Simulation summary

Formula, Space group, Case, Method, Calculated bandgap energy [eV], lab value
TiAl3-type Pd₃In, I4/mmm, input structure: variant 2 in space group I4/mmm, revPBE, 0.00, -
cubic gallium arsenide, -, under biaxial strain of +1% in the (001) plane, r2SCAN0, 1.64, "unstrained GaAs (sphalerite, F-43m): band gap 1.43 eV (at Γ)"
monoclinic Ga₃P₂As, Cc, "under biaxial strain of -3% in the (001) plane, other dimensions fixed", HSE06@PBE, 1.88, -
zinc-blende Si₀.₅Ge₀.₅, -, -, GFN1-xTB (tight binding), 0.34, "Si0.5Ge0.5 (alloy, amorphous): optical gap 1.43 eV (film, hydrogenated a-Si,Ge:H, about 50 at.% Ge, magnetron sputtered, Tauc plot)"
orthorhombic ZrGe₃O₈, Pmmm, -, HSE06@PBE, 2.96, -
2H-aluminum nitride, -, under biaxial strain of +1.5% in the (0001) plane, HSE03, 4.97, "unstrained AlN (hexagonal, P63mc): band gap 6.28 eV (0 K)"
Zr2AuCuSi4, P-4m2, -, PBEsol, 0.00, -
Ga2AlAs3, P3m1, -, HSE06, 1.21, -